Task: estimate the r²SCAN+rVV10 with HSE06 band edges result for a F_Te center in AlInAg2Te4 (I-4) (remark: further charges may be stable).
Answer: zero-phonon transition energy for hole capture by the q = 0 defect 0.77 eV, reorganisation energy λ for hole capture by a centre of charge 0 0.48 eV, mean energy of the phonons coupled to hole capture by a centre of charge 0 14 meV, lower limit on the Huang–Rhys factor for hole capture by a center of charge 0 34.7 and classical hole capture barrier (q = 0) 0.04 eV

Task: estimate the r²SCAN result for the (101) facet of PdSrGe3 (I4mm) (outermost layer Ge, subsurface Pd).
Answer: electron work function 4.7 eV

Task: estimate the HSE06 result for Mo_In-V_In in bixbyite In2O3 (remark: shallow levels aren't counted).
Answer: minimum stable charge 0 e

Task: estimate the r²SCAN result for an electron trapped by its own lattice distortion in CuAu-ordered GaInP2 (remark: no self-trapped carrier was found).
Answer: self-trapping energy EST 0.00 eV

Task: estimate the r²SCAN result for the (001) facet of T2-phase Ta5GeB2 (outermost layer Ge, subsurface 2 Ta).
Answer: electron work function 5.0 eV

Q: What does r²SCAN+rVV10 give for V2Se9 (C2/c)?
A: The energy above the ground-state hull is 0.0 meV/atom, the cohesive energy (E_coh) is 3.58 eV/atom and the theoretical density is 4.98 g/cm3.

Task: estimate the r²SCAN result for the (0001) surface of LaSc(PO4)2 (P-3m1) (ending in half a plane of LaO2 over P).
Answer: E_surf 1.0 J m-2

Q: What does r²SCAN give for the (0001) facet of ZrHfN2 (P63/mmc) (outermost layer a half layer of Zr, subsurface N)?
A: The E_surf is 3.0 J m-2.

Task: estimate the HSE06 result for a N_O center in CaGeO3 garnet (site 16f at 0.14 0.47 0.56) (remark: further charges may be stable).
Answer: acceptor level (-1/0) above Ev 2.19 eV and acceptor level (-1/0) below Ec 2.38 eV

Task: estimate the r²SCAN with HSE06 band edges result for a S_O center in monoclinic Y2O3 (C2/m) (site 2a at 0 0 0, in the growth that favours it most) (remark: further charges may be stable).
Answer: energy of formation for net charge -2 with the electron chemical potential at the VBM 12.02 eV

Q: What does HSE06 give for O_C-O_C in 3C-SiC?
A: The binding energy for (O_C–O_C)⁺⁴ formed from O_C⁺² + O_C⁺² (energy cost of separating the pair) is -1.60 eV and the binding energy for (O_C–O_C)⁺² formed from O_C⁺¹ + O_C⁺¹ (energy cost of separating the pair) is 0.75 eV.

Task: estimate the r²SCAN result for the (001) facet of TiMgSc2 (P4/mmm) (outermost layer Sc, subsurface Ti).
Answer: electron work function 3.2 eV

Task: estimate the r²SCAN+rVV10 result for La3C2 (P-3m1).
Answer: energy per unit area required to peel a layer from the bulk 59.4 meV/Å², E_exfoliation 149 meV/atom, monolayer density of states at the Fermi level 0.41 per eV per atom, monolayer work function 3.19 eV and single-layer total magnetization 0.58 μB per formula unit

Task: estimate the r²SCAN result for the (110) facet of Rh2FeS4 (Fd-3m) (outermost layer S, subsurface Rh, from the bulk band edges).
Answer: E_vac − E_CBM 5.3 eV

Q: What does r²SCAN+rVV10 give for an isolated Si impurity in stannite-type ZnCu2GeTe4 (remark: it replaces Ge)?
A: The solution enthalpy at the solid solubility limit is 0.03 eV and the misfit volume ΔV is -4.9 Å³ per solute atom.

Task: estimate the PBE0 result for C_O-Zr_Si in α-quartz SiO2 (P3221) (remark: C_O–Zr_Si(-1) has rearranged away from the named sites).
Answer: binding energy for (C_O–Zr_Si)⁻¹ formed from C_O⁻¹ + Zr_Si⁰ (energy cost of separating the pair) 0.52 eV

Task: estimate the r²SCAN result for the (100) facet of Heusler InMnPd2 (outermost layer MnIn, subsurface 2 Pd and, on the other side, outermost layer 2 Pd, subsurface MnIn).
Answer: average surface formation energy 1.60 J m-2 and half the trace of the mean surface stress tensor (tensile positive) 2.1 N/m

Task: estimate the HSE06 result for a N_Se center in Hg2MgSe3 (Imm2) (site 2b at 0 0.5 0.27) (remark: further charges may be stable).
Answer: triple donor level (+2/+3) above Ev 0.06 eV, triple donor level (+2/+3) below Ec 0.91 eV, transition level (-1/+2) above Ev 0.31 eV and transition level (-1/+2) below Ec 0.66 eV

Q: What does r²SCAN+rVV10 give for C8H8O4Zn (P-1)?
A: The E_form is -0.5 eV/atom.

Q: What does r²SCAN+rVV10 with HSE06 band edges give for a S_i center in Cd5SeS4 (R3m)?
A: The PL band width W(300 K) for electron capture by the +1 state is 0.35 eV.

Task: estimate the r²SCAN result for the (11-1) facet of CsSb2F7 (C2/c) (outermost layer F, subsurface F).
Answer: tensile surface stress τ averaged over in-plane directions 0.2 N/m

Q: What does DD-RSH-CAM give for La on Sr's site in Sr2MgAs2 (Cmc21) (site 4a at 0 0.04 0) (remark: further charges may be stable)?
A: The donor level (0/+1) above Ev is 2.00 eV and the donor level (0/+1) below Ec is 0.04 eV.

Q: What does r²SCAN with HSE06 band edges give for a Be_B center in SrB2S4 (P21/c) (site 4e at 0.47 0.58 0.57) (remark: further charges may be stable)?
A: The acceptor level (-1/0) above Ev is 0.69 eV and the acceptor level (-1/0) below Ec is 3.14 eV.

Task: estimate the r²SCAN with HSE06 band edges result for Sn on Bi's site in Bi2WO6 (Pca21) (site 4a at 0.02 0.08 0).
Answer: emission FWHM at 300 K for hole capture in charge state -1 0.61 eV

Task: estimate the r²SCAN result for a random substitutional alloy of Ir0.492Al0.508 (Fm-3m).
Answer: E_form -0.6 eV/atom

Task: estimate the r²SCAN result for the (010) surface of Ag3SnP7 (P21/m) (ending in AgSnP over Ag, from the bulk band edges).
Answer: E_vac − E_CBM 3.8 eV

Task: estimate the r²SCAN result for an electron trapped by its own lattice distortion in BaAlBO3F2 (P-62c).
Answer: self-trapping energy EST 1.10 eV, depth of the level below the bottom of the conduction band 3.74 eV, strain energy of the distorted lattice 2.64 eV and migration barrier 1.07 eV

Q: What does r²SCAN with HSE06 band edges give for a Sn_Te center in P2Te2O9 (Cc) (site 4a at 0.03 0.47 0.06) (remark: further charges may be stable)?
A: The emission FWHM at 300 K for hole capture in charge state -1 is 0.83 eV.

Q: What does HSE06 give for Zr_Hf-Li_i in monoclinic HfO2 (P21/c) (remark: some electrons of Zr_Hf–Li_i(-1) may be the host's own)?
A: The net spin magnetic moment ms at defect charge -1 is 0 Bohr magnetons.

Q: What does r²SCAN give for the (001) surface of CaMg4Si3 (P4/mmm) (ending in half a plane of Ca over Si)?
A: The E_surf is 1.1 J m-2.

Task: estimate the r²SCAN result for the (100) surface of Y2Au2In (P4/mbm) (ending in half a plane of In over Au).
Answer: electron work function 4.1 eV

Task: estimate the HSE06 result for a La_Al center in corundum (Al2O3).
Answer: double donor level (+1/+2) above Ev 0.36 eV, double donor level (+1/+2) below Ec 7.74 eV, donor level (0/+1) above Ev 0.78 eV and donor level (0/+1) below Ec 7.33 eV